First-principles data

- ZnTe (F-43m), Ag<sub>Zn</sub> defect: r2SCAN+rVV10 d<sub>min</sub>(Ag–Te), q = 0 2.70 Å, off-center displacement of Ag (charge state 0) 0.02 Å, d<sub>min</sub>(Ag–Te), q = -1 2.70 Å, off-center displacement of Ag (charge state -1) 0.03 Å
- second transition structure along the aqueous reaction pathway for F⁻-mediated W–O scission in WO<sub>3</sub> modeled as a WO<sub>2</sub>(OH)-OWO<sub>2</sub>OH cluster, 3 further explicit waters, etchant at 1 mol/L, a path on which the metal first binds the new group; at this point: H transfer: B3LYP-D4/C-PCM r(W–O_leaving) 2.238 Å, imaginary frequency (absolute value) 711 1/cm
- SiO2 on Si3N4, Si atom (bonded to 4 N at 1.71 to 2.03 Å; 2.7 Å from the defect's centre; 2.1 Å into the amorphous Si3N4 from the interface) at an O vacancy (charge +2; 0.4 Å into the amorphous Si3N4 from the interface) in a stack: r2SCAN ΔSCF on HSE06 geometries (remark: atoms' shifts narrowly missed their lab check; one small model of the interface; the frozen core made Si's shifts 12% too large in test molecules) change in the same atom's Si 2p binding energy on introducing the defect 1.21 eV
- periodic (111) heterostructure of alternating SrTiO<sub>3</sub> and CaTiO<sub>3</sub> perovskite layers, 1 and 1 cation planes in turn, stress-free, space group Pmn21, pseudocubic axes a ≤ b ≤ c: LDA (remark: not checked against measurements; the cell is polar, so this may be a frozen ferroelectric's response; omits the quantum motion that keeps real SrTiO3 non-polar) P<sub>ion</sub> (formal charges) 6.4 μC/cm²